amorphous In-Ga-Zn oxide (In:Ga:Zn = 1:2:1), O atom (bonded to 1 In and 2 Ga; 2.89 Å from the defect) at an O vacancy holding one H (charge +1; as H on metal; the missing O was bonded to 1 In, 1 Ga and 1 Zn; nearest metals Ga at 1.8 Å, Zn at 2.3 Å, In at 2.6 Å, Ga at 3.2 Å and Zn at 3.3 Å) / r2SCAN (remark: not checked against measurements; a learned potential made the glass; without the cell's charged background, about 0.2 eV higher per unit of positive charge; with the core hole its sign may differ) / initial-state chemical shift of the O 1s binding energy from its mean in the defect-free film: 0.18 eV / initial-state ΔBE(O 1s) vs. the same atom without the defect: -0.04 eV
amorphous In-Zn-O with In:Zn = 5:1, O atom (bonded to 3 In and 1 Zn; 2.85 Å from the defect) at interstitial H (charge -1; as a hydroxyl; nearest metals In at 2.4 Å, Zn at 2.5 Å, In at 2.7 Å, In at 2.9 Å and In at 2.9 Å) / r2SCAN (remark: not checked against measurements; a learned potential made the glass; it may ionize in a larger cell; metals trap two of the electrons, and in HSE06 such forms are almost never as stable as charge +1; without the cell's charged background, about 0.2 eV higher per unit of positive charge; with the core hole its sign may differ) / initial-state chemical shift of the O 1s binding energy from its mean in the defect-free film: 0.00 eV / initial-state ΔBE(O 1s) vs. the same atom without the defect: -0.21 eV
amorphous In-Ga-O with In:Ga = 3:1, O atom (bonded to 4 In; 3.36 Å from the defect) at two interstitial H from a split H2 (charge 0; as one H on metal and a hydroxyl; the metals nearest to either H are In at 1.9 Å, In at 2.4 Å, Ga at 2.4 Å, In at 2.5 Å and In at 2.9 Å) / r2SCAN (remark: not checked against measurements; a learned potential made the glass; with the core hole its sign may differ) / initial-state chemical shift of the O 1s binding energy from its mean in the defect-free film: 0.21 eV / initial-state ΔBE(O 1s) vs. the same atom without the defect: 0.03 eV
amorphous Ga-Zn-O with Ga:Zn = 1:2, O atom (bonded to 1 Ga and 3 Zn; 3.21 Å from the defect) at an O vacancy holding one H (charge +1; as H on metal; the missing O was bonded to 1 Ga and 2 Zn; nearest metals Ga at 1.7 Å, Zn at 1.9 Å, Zn at 3.3 Å, Zn at 3.3 Å and Ga at 3.3 Å) / r2SCAN (remark: not checked against measurements; a learned potential made the glass; without the cell's charged background, about 0.2 eV higher per unit of positive charge; with the core hole its sign may differ) / initial-state chemical shift of the O 1s binding energy from its mean in the defect-free film: 0.60 eV / initial-state ΔBE(O 1s) vs. the same atom without the defect: 0.12 eV
amorphous In-Ga-Zn-O (In:Ga:Zn = 1:3:2), O atom (bonded to 1 In and 2 Zn; 3.79 Å from the defect) at interstitial H (charge -1; as a hydroxyl; nearest metals Ga at 2.4 Å, Ga at 2.7 Å, Ga at 2.7 Å, Zn at 2.7 Å and Zn at 2.7 Å) / r2SCAN (remark: not checked against measurements; a learned potential made the glass; metals trap two of the electrons, and in HSE06 such forms are almost never as stable as charge +1; includes a lasting rearrangement of the glass; without the cell's charged background, about 0.2 eV higher per unit of positive charge; with the core hole its sign may differ) / initial-state chemical shift of the O 1s binding energy from its mean in the defect-free film: -0.84 eV / initial-state ΔBE(O 1s) vs. the same atom without the defect: 0.14 eV
amorphous In-Ga-Zn oxide (In:Ga:Zn = 10:1:1), O atom (bonded to 3 In; 3.14 Å from the defect) at an O vacancy holding two H (charge +2; as one H on metal and a hydroxyl; the missing O was bonded to 2 Ga and 1 Zn; nearest metals Ga at 1.8 Å, Zn at 1.9 Å, Ga at 2.8 Å, Ga at 3.2 Å and In at 3.5 Å) / r2SCAN (remark: not checked against measurements; a learned potential made the glass; without the cell's charged background, about 0.2 eV higher per unit of positive charge; with the core hole its sign may differ) / initial-state chemical shift of the O 1s binding energy from its mean in the defect-free film: -0.41 eV / initial-state ΔBE(O 1s) vs. the same atom without the defect: 0.18 eV
amorphous In-Ga-Zn-O (In:Ga:Zn = 4:2:3), O atom (bonded to 2 In and 1 Zn; 2.08 Å from the defect) at interstitial H (charge +1; as a hydroxyl; nearest metals In at 2.6 Å, In at 2.7 Å, In at 2.8 Å, In at 2.9 Å and Ga at 3.1 Å) / r2SCAN (remark: not checked against measurements; a learned potential made the glass; without the cell's charged background, about 0.2 eV higher per unit of positive charge; with the core hole its sign may differ) / initial-state chemical shift of the O 1s binding energy from its mean in the defect-free film: 0.14 eV / initial-state ΔBE(O 1s) vs. the same atom without the defect: 0.46 eV
amorphous In-Ga-Zn oxide (In:Ga:Zn = 3:1:1), O vacancy holding one H (charge -1; with two electrons trapped on metals) / r2SCAN (remark: not checked against measurements; a learned potential made the glass; without the cell's charged background, about 0.2 eV higher per unit of positive charge; with the core hole its sign may differ; most sites may ionize in a larger cell; some sites aren't minima in HSE06; some sites include a lasting rearrangement of the glass; most sites are probably less stable than at charge +1) / initial-state O 1s BE shift (avg. over O within 4 Å of the defect vs. same atoms without it, avg. of 30 sites): -0.06 eV / initial-state O 1s ⟨E_B(with defect) − E_B(without defect)⟩ over the same O atoms within 4 Å of the defect (minimum of 30 sites): -0.20 eV / initial-state O 1s core-level shift (CLS) in binding energy, averaged over O within a 4 Å radius of the defect versus the same atoms in the pristine host, highest among 30 defect sites: 0.07 eV
Ga₂O₃ (amorphous), O atom (bonded to 3 Ga; 3.89 Å from the defect) at an O vacancy holding two H (charge +2; as one H on metal and a hydroxyl; the missing O was bonded to 3 Ga; nearest metals Ga at 1.7 Å, Ga at 2.1 Å, Ga at 2.9 Å, Ga at 3.3 Å and Ga at 3.4 Å) / r2SCAN (remark: not checked against measurements; a learned potential made the glass; without the cell's charged background, about 0.2 eV higher per unit of positive charge; with the core hole its sign may differ) / initial-state chemical shift of the O 1s binding energy from its mean in the defect-free film: 0.22 eV / initial-state ΔBE(O 1s) vs. the same atom without the defect: 0.16 eV
amorphous In-Zn-O with In:Zn = 1:2, O atom (bonded to 3 In and 1 Zn; 2.95 Å from the defect) at interstitial H (charge -1; as a hydroxyl; nearest metals Zn at 2.3 Å, Zn at 2.5 Å, In at 2.6 Å, In at 2.6 Å and In at 2.8 Å) / r2SCAN (remark: not checked against measurements; a learned potential made the glass; it may ionize in a larger cell; metals trap two of the electrons, and in HSE06 such forms are almost never as stable as charge +1; includes a lasting rearrangement of the glass; without the cell's charged background, about 0.2 eV higher per unit of positive charge; with the core hole its sign may differ) / initial-state chemical shift of the O 1s binding energy from its mean in the defect-free film: 0.00 eV / initial-state ΔBE(O 1s) vs. the same atom without the defect: 0.17 eV
amorphous In-Ga-Zn oxide (In:Ga:Zn = 2:3:1), O atom (bonded to 1 In, 1 Ga and 1 Zn; 3.62 Å from the defect) at an O vacancy holding one H (charge -1; as H on metal; the missing O was bonded to 1 In, 2 Ga and 1 Zn; nearest metals Zn at 1.6 Å, Ga at 2.0 Å, Ga at 2.1 Å, In at 2.5 Å and Ga at 2.9 Å) / r2SCAN (remark: not checked against measurements; a learned potential made the glass; it may ionize in a larger cell; metals trap two of the electrons, and in HSE06 such forms are almost never as stable as charge +1; without the cell's charged background, about 0.2 eV higher per unit of positive charge; with the core hole its sign may differ) / initial-state chemical shift of the O 1s binding energy from its mean in the defect-free film: 0.13 eV / initial-state ΔBE(O 1s) vs. the same atom without the defect: 0.14 eV
amorphous In-Zn-O with In:Zn = 2:1, O atom (bonded to 4 In; 3.34 Å from the defect) at interstitial H (charge -1; as a hydroxyl; nearest metals In at 2.2 Å, In at 2.5 Å, Zn at 2.5 Å, In at 2.9 Å and Zn at 3.2 Å) / r2SCAN (remark: not checked against measurements; a learned potential made the glass; it may ionize in a larger cell; metals trap two of the electrons, and in HSE06 such forms are almost never as stable as charge +1; without the cell's charged background, about 0.2 eV higher per unit of positive charge; with the core hole its sign may differ) / initial-state chemical shift of the O 1s binding energy from its mean in the defect-free film: 0.41 eV / initial-state ΔBE(O 1s) vs. the same atom without the defect: 0.00 eV
amorphous In-Zn oxide (In:Zn = 1:1), O atom (bonded to 2 In and 2 Zn; 2.86 Å from the defect) at an O vacancy with one H 2.0 Å away (charge -1; as H on metal; the missing O was bonded to 1 In and 3 Zn; the metals nearest to the vacant site are In at 1.6 Å, Zn at 1.9 Å, Zn at 2.1 Å, Zn at 2.6 Å and Zn at 3.3 Å) / r2SCAN (remark: not checked against measurements; a learned potential made the glass; it may ionize in a larger cell; metals trap two of the electrons, and in HSE06 such forms are almost never as stable as charge +1; without the cell's charged background, about 0.2 eV higher per unit of positive charge; with the core hole its sign may differ) / initial-state chemical shift of the O 1s binding energy from its mean in the defect-free film: -0.29 eV / initial-state ΔBE(O 1s) vs. the same atom without the defect: -0.03 eV
amorphous In-Ga-Zn-O (In:Ga:Zn = 1:1:4), O atom (bonded to 1 In, 1 Ga and 2 Zn; 3.47 Å from the defect) at an O vacancy (charge +2; the missing O was bonded to 1 Ga and 2 Zn; nearest metals Zn at 2.1 Å, Zn at 2.3 Å, Ga at 2.9 Å, Zn at 3.1 Å and Zn at 3.2 Å) / r2SCAN (remark: not checked against measurements; a learned potential made the glass; without the cell's charged background, about 0.2 eV higher per unit of positive charge; with the core hole its sign may differ) / initial-state chemical shift of the O 1s binding energy from its mean in the defect-free film: 0.01 eV / initial-state ΔBE(O 1s) vs. the same atom without the defect: -0.28 eV
amorphous In-Ga-Zn-O (In:Ga:Zn = 5:1:6), O atom (bonded to 3 In and 1 Zn; 2.63 Å from the defect) at an O vacancy holding two H (charge +2; as one H on metal and a hydroxyl; the missing O was bonded to 4 Zn; nearest metals Zn at 1.9 Å, Zn at 1.9 Å, Zn at 2.0 Å, Zn at 2.0 Å and Ga at 3.6 Å) / r2SCAN (remark: not checked against measurements; a learned potential made the glass; without the cell's charged background, about 0.2 eV higher per unit of positive charge; with the core hole its sign may differ) / initial-state chemical shift of the O 1s binding energy from its mean in the defect-free film: 0.23 eV / initial-state ΔBE(O 1s) vs. the same atom without the defect: 0.07 eV
amorphous In-Ga-O with In:Ga = 1:5, O atom (bonded to 3 Ga; 3.23 Å from the defect) at an O vacancy holding one H (charge +1; as H on metal; the missing O was bonded to 1 In and 2 Ga; nearest metals Ga at 1.7 Å, In at 2.2 Å, Ga at 2.8 Å, Ga at 3.0 Å and Ga at 3.3 Å) / r2SCAN (remark: not checked against measurements; a learned potential made the glass; includes a lasting rearrangement of the glass; without the cell's charged background, about 0.2 eV higher per unit of positive charge; with the core hole its sign may differ) / initial-state chemical shift of the O 1s binding energy from its mean in the defect-free film: -0.27 eV / initial-state ΔBE(O 1s) vs. the same atom without the defect: -0.15 eV
amorphous Ga-Zn-O with Ga:Zn = 1:5, O atom (bonded to 4 Zn; 3.71 Å from the defect) at an O vacancy (charge +2; the missing O was bonded to 1 Ga and 3 Zn; nearest metals Ga at 2.0 Å, Zn at 2.1 Å, Zn at 2.6 Å, Zn at 2.7 Å and Ga at 3.2 Å) / r2SCAN (remark: not checked against measurements; a learned potential made the glass; without the cell's charged background, about 0.2 eV higher per unit of positive charge; with the core hole its sign may differ) / initial-state chemical shift of the O 1s binding energy from its mean in the defect-free film: 0.27 eV / initial-state ΔBE(O 1s) vs. the same atom without the defect: -0.11 eV
amorphous Ga-Zn oxide (Ga:Zn = 1:1), O atom (bonded to 2 Ga and 2 Zn; to 2 Ga and 1 Zn without the defect; 3.04 Å from the defect) at an O vacancy (charge 0; the missing O was bonded to 2 Ga and 1 Zn; nearest metals Ga at 1.4 Å, Zn at 1.8 Å, Ga at 2.0 Å, Zn at 3.1 Å and Zn at 3.2 Å) / r2SCAN (remark: not checked against measurements; a learned potential made the glass; with the core hole its sign may differ) / initial-state chemical shift of the O 1s binding energy from its mean in the defect-free film: 0.60 eV / initial-state ΔBE(O 1s) vs. the same atom without the defect: 0.58 eV
amorphous In2O3, O atom (bonded to 4 In; 2.55 Å from the defect) at interstitial H (charge +1; as a hydroxyl; nearest metals In at 2.4 Å, In at 2.6 Å, In at 2.7 Å, In at 2.9 Å and In at 3.0 Å) / r2SCAN (remark: not checked against measurements; a learned potential made the glass; without the cell's charged background, about 0.2 eV higher per unit of positive charge; with the core hole its sign may differ) / initial-state chemical shift of the O 1s binding energy from its mean in the defect-free film: 0.56 eV / initial-state ΔBE(O 1s) vs. the same atom without the defect: 0.08 eV
amorphous In-Ga-O with In:Ga = 2:1, O atom (bonded to 2 In and 1 Ga; 2.87 Å from the defect) (the lower in shift of 2 such) at interstitial H (charge -1; as H on metal; nearest metals Ga at 1.6 Å, In at 2.1 Å, In at 2.6 Å, In at 3.2 Å and In at 3.5 Å) / r2SCAN (remark: not checked against measurements; a learned potential made the glass; usually not the lowest form at this charge; without the cell's charged background, about 0.2 eV higher per unit of positive charge; with the core hole its sign may differ) / initial-state chemical shift of the O 1s binding energy from its mean in the defect-free film: -0.40 eV / initial-state ΔBE(O 1s) vs. the same atom without the defect: -0.04 eV
amorphous In-Ga-Zn oxide (In:Ga:Zn = 5:1:3), O atom (bonded to 3 In; 3.60 Å from the defect) at an O vacancy (charge 0; the missing O was bonded to 2 In, 1 Ga and 1 Zn; nearest metals In at 1.7 Å, In at 1.9 Å, Zn at 2.6 Å, Ga at 3.2 Å and Ga at 3.3 Å) / r2SCAN (remark: not checked against measurements; a learned potential made the glass; with the core hole its sign may differ) / initial-state chemical shift of the O 1s binding energy from its mean in the defect-free film: -0.35 eV / initial-state ΔBE(O 1s) vs. the same atom without the defect: -0.25 eV
amorphous In-Ga-O with In:Ga = 1:2, O atom (bonded to 2 In and 2 Ga; 2.77 Å from the defect) at interstitial H (charge -1; as H on metal; nearest metals Ga at 1.5 Å, Ga at 1.9 Å, Ga at 2.8 Å, In at 3.0 Å and Ga at 3.1 Å) / r2SCAN (remark: not checked against measurements; a learned potential made the glass; usually not the lowest form at this charge; without the cell's charged background, about 0.2 eV higher per unit of positive charge; with the core hole its sign may differ) / initial-state chemical shift of the O 1s binding energy from its mean in the defect-free film: 0.59 eV / initial-state ΔBE(O 1s) vs. the same atom without the defect: -0.05 eV
amorphous In-Ga-Zn-O (In:Ga:Zn = 1:1:2), O atom (bonded to 2 Ga and 1 Zn; 2.79 Å from the defect) at an O vacancy holding one H (charge -1; as H on metal; the missing O was bonded to 2 Ga and 1 Zn; nearest metals Ga at 1.5 Å, Ga at 1.7 Å, Zn at 2.1 Å, Zn at 3.2 Å and Zn at 3.4 Å) / r2SCAN (remark: not checked against measurements; a learned potential made the glass; metals trap two of the electrons, and in HSE06 such forms are almost never as stable as charge +1; without the cell's charged background, about 0.2 eV higher per unit of positive charge; with the core hole its sign may differ) / initial-state chemical shift of the O 1s binding energy from its mean in the defect-free film: 0.39 eV / initial-state ΔBE(O 1s) vs. the same atom without the defect: -0.14 eV
amorphous InGaZnO4 of low density (5.53 g/cm³), O atom (bonded to 1 Ga and 3 Zn; 3.55 Å from the defect) at interstitial H (charge +1; as a hydroxyl; nearest metals Zn at 2.4 Å, Ga at 2.7 Å, Zn at 2.8 Å, Ga at 2.8 Å and Zn at 2.9 Å) / r2SCAN (remark: not checked against measurements; a learned potential made the glass; without the cell's charged background, about 0.2 eV higher per unit of positive charge; with the core hole its sign may differ) / initial-state chemical shift of the O 1s binding energy from its mean in the defect-free film: 0.38 eV / initial-state ΔBE(O 1s) vs. the same atom without the defect: 0.43 eV
amorphous In-Ga-Zn oxide (In:Ga:Zn = 1:3:6), O atom (bonded to 4 Zn; to 1 Ga and 3 Zn without the defect; 2.44 Å from the defect) at an O vacancy (charge +2; the missing O was bonded to 1 Ga and 2 Zn; nearest metals Zn at 1.8 Å, Ga at 2.4 Å, Zn at 2.5 Å, Zn at 2.7 Å and Ga at 2.8 Å) / r2SCAN (remark: not checked against measurements; a learned potential made the glass; includes a lasting rearrangement of the glass; without the cell's charged background, about 0.2 eV higher per unit of positive charge; with the core hole its sign may differ) / initial-state chemical shift of the O 1s binding energy from its mean in the defect-free film: 0.03 eV / initial-state ΔBE(O 1s) vs. the same atom without the defect: -0.03 eV
amorphous In-Ga-Zn-O (In:Ga:Zn = 3:2:1), O atom (bonded to 2 In and 1 Ga; 3.35 Å from the defect) at an O vacancy (charge +2; the missing O was bonded to 2 In and 1 Ga; nearest metals Ga at 2.1 Å, In at 2.4 Å, In at 2.4 Å, In at 3.5 Å and Ga at 3.7 Å) / r2SCAN (remark: not checked against measurements; a learned potential made the glass; without the cell's charged background, about 0.2 eV higher per unit of positive charge; with the core hole its sign may differ) / initial-state chemical shift of the O 1s binding energy from its mean in the defect-free film: 0.06 eV / initial-state ΔBE(O 1s) vs. the same atom without the defect: 0.46 eV
amorphous In-Ga-Zn-O (In:Ga:Zn = 2:1:3), O atom (bonded to 2 In and 2 Zn; 3.27 Å from the defect) at an O vacancy (charge 0; the missing O was bonded to 3 In and 1 Zn; nearest metals Zn at 1.9 Å, In at 1.9 Å, In at 2.1 Å, In at 2.3 Å and Ga at 3.3 Å) / r2SCAN (remark: not checked against measurements; a learned potential made the glass; with the core hole its sign may differ) / initial-state chemical shift of the O 1s binding energy from its mean in the defect-free film: 0.22 eV / initial-state ΔBE(O 1s) vs. the same atom without the defect: 0.03 eV
amorphous In-Ga oxide (In:Ga = 1:1), O atom (bonded to 1 In and 2 Ga; 2.89 Å from the defect) at an O vacancy (charge +2; the missing O was bonded to 1 In and 2 Ga; nearest metals Ga at 1.9 Å, Ga at 2.1 Å, In at 2.4 Å, In at 3.4 Å and In at 3.6 Å) / r2SCAN (remark: not checked against measurements; a learned potential made the glass; without the cell's charged background, about 0.2 eV higher per unit of positive charge; with the core hole its sign may differ) / initial-state chemical shift of the O 1s binding energy from its mean in the defect-free film: 0.28 eV / initial-state ΔBE(O 1s) vs. the same atom without the defect: 0.34 eV
amorphous Ga-Zn-O with Ga:Zn = 2:1, O atom (bonded to 3 Ga; 3.85 Å from the defect) at interstitial H (charge +1; as a hydroxyl; nearest metals Ga at 2.3 Å, Ga at 2.5 Å, Ga at 2.5 Å, Ga at 2.7 Å and Zn at 2.8 Å) / r2SCAN (remark: not checked against measurements; a learned potential made the glass; includes a lasting rearrangement of the glass; without the cell's charged background, about 0.2 eV higher per unit of positive charge; with the core hole its sign may differ) / initial-state chemical shift of the O 1s binding energy from its mean in the defect-free film: 0.16 eV / initial-state ΔBE(O 1s) vs. the same atom without the defect: 0.18 eV
amorphous Ga-Zn-O with Ga:Zn = 5:1, O atom (bonded to 3 Ga; 3.11 Å from the defect) at interstitial H (charge -1; as a hydroxyl; nearest metals Ga at 2.3 Å, Ga at 2.5 Å, Ga at 2.6 Å, Zn at 2.7 Å and Ga at 2.9 Å) / r2SCAN (remark: not checked against measurements; a learned potential made the glass; metals trap two of the electrons; without the cell's charged background, about 0.2 eV higher per unit of positive charge; with the core hole its sign may differ) / initial-state chemical shift of the O 1s binding energy from its mean in the defect-free film: 0.24 eV / initial-state ΔBE(O 1s) vs. the same atom without the defect: 0.46 eV
amorphous In-Zn-O with In:Zn = 1:3, O atom (bonded to 1 In and 3 Zn; 3.00 Å from the defect) at an O vacancy with one H 3.4 Å away (charge -1; as H on metal; the missing O was bonded to 4 Zn; the metals nearest to the vacant site are In at 1.8 Å, Zn at 1.9 Å, Zn at 1.9 Å, Zn at 2.7 Å and Zn at 3.1 Å) / r2SCAN (remark: not checked against measurements; a learned potential made the glass; it may ionize in a larger cell; metals trap two of the electrons, and in HSE06 such forms are almost never as stable as charge +1; without the cell's charged background, about 0.2 eV higher per unit of positive charge; with the core hole its sign may differ) / initial-state chemical shift of the O 1s binding energy from its mean in the defect-free film: -0.35 eV / initial-state ΔBE(O 1s) vs. the same atom without the defect: 0.09 eV
amorphous In-Ga-Zn-O (In:Ga:Zn = 2:1:2), O atom (bonded to 2 In, 1 Ga and 1 Zn; 3.84 Å from the defect) at an O vacancy holding one H (charge +1; as H on metal; the missing O was bonded to 2 In and 1 Zn; nearest metals In at 2.1 Å, Zn at 2.5 Å, Zn at 2.6 Å, In at 2.7 Å and Zn at 3.2 Å) / r2SCAN (remark: not checked against measurements; a learned potential made the glass; without the cell's charged background, about 0.2 eV higher per unit of positive charge; with the core hole its sign may differ) / initial-state chemical shift of the O 1s binding energy from its mean in the defect-free film: 0.31 eV / initial-state ΔBE(O 1s) vs. the same atom without the defect: -0.17 eV